Simulation summary

compound & space group & method & calculated band gap [eV] \\
\hline
Au(AsF6)F & Imma & r²SCAN & 1.02 \\
Sr2MgTcO6 & Fm-3m & HSE06 & 1.04 \\
Ca4ZnFe3Si8O24 & P2 & r2SCAN+U & 3.01 \\
YPtAl3 & I4mm & r²SCAN & 0.00 \\
Ba2MnS3 & Pnma & HSE06 & 2.78 \\
ZnHfF6 & Fm-3m & HSE06 & 8.64 \\
Ti4TaAl3 & P4/mmm & r²SCAN & 0.00 \\
Ca2Cu4Sn3Ge & P-4m2 & r²SCAN & 0.00 \\